Simulation summary

Q: What does r2SCAN give for MgZrO3 in R3c?
A: The DOS effective mass md* of the conduction band is 9.4 mₑ, the effective density of states for electrons at T = 300 K is 7.3e+20 per cm³, the energy separation between the two lowest conduction bands is 0.00 eV, the hole effective mass is 5.3 mₑ, the m*_DOS,h is 21 mₑ and the effective density of states for holes at T = 300 K is 2.4e+21 per cm³.

Task: estimate the r2SCAN+rVV10 result for monoclinic Tl3Sc2VSe6 in C2/m.
Answer: PDOS(EF) of thallium 6s orbitals per eV per atom of Tl 0.012, PDOS(EF) of thallium 6p orbitals per eV per atom of Tl 0.012, PDOS(EF) of scandium 3d orbitals per eV per atom of Sc 0.028, PDOS(EF) of vanadium 3d orbitals per eV per atom of V 0.84 and PDOS(EF) of selenium 4p orbitals per eV per atom of Se 0.039

Task: estimate the r2SCAN result for BaIrGa4 in Pmma.
Answer: density of states at the Fermi level 0.33 per eV per atom

Q: What does r2SCAN give for tetragonal ScIr2Zn in P4/mmm?
A: The lightness (L*) is 78, the CIELAB a* is -1, the CIELAB b* (+ yellow, − blue) is 6 and the colour coordinate C* (CIELAB) is 6.